DFT results

* monoclinic Ba2BiTaO6: DFT-HSE06 cell volume per atom 16 Å3/atom
* Sr6TaS8 (Fm-3m): DFT-PBEsol cell volume per atom 27 Å3/atom